Computed values

Within r²SCAN+rVV10, a surface Zn atom (bonded to 2 O, and to 2 F of the adsorbate; 0.1 Å below the adsorbate-free surface's top heavy atom) beside reacted MoF6 (split into F5MoO (with O from the slab, on Zn) and F (on Zn)) on wurtzite (B4) ZnO with a bare (10-10) surface (coverage 0.75 per nm²) (remark: other products may be lower) is found to have a shortest Zn–O bond length of 1.89 Å, a largest bond length d(Zn–O) of 1.91 Å, a shortest surface–adsorbate Zn–F distance of 1.94 Å and a longest surface–adsorbate Zn–F bond of 2.05 Å.